First-principles data

Q: What does r²SCAN give for AlGa3Ti5 [No. 193]?
A: The θCW is 63 K.

Task: estimate the HSE06 result for a Pt vacancy defect in PtGeSe [No. 29] (remark: further charges may be stable).
Answer: transition level (2+/0) above Ev 0.46 eV and transition level (2+/0) below Ec 0.39 eV